Simulation summary

CoMn(PO4)2 (P21/m) by r2SCAN+U shifted to the HSE06 gap → refractive index at long wavelengths 2.00, electronic permittivity 4.02, refractive index at 589 nm 2.20, birefringence at long wavelengths 0.115, birefringence at 589 nm 0.234, onset of direct absorption at 1 per μm 2.23 eV
HfMgF6 (Fm-3m) by r2SCAN shifted to the HSE06 gap → refractive index at long wavelengths 1.40, electronic permittivity 1.95, refractive index at 589 nm 1.40, Abbe number 92, onset of direct absorption at 1 per μm 9.90 eV, computed onset above band gap 0.16 eV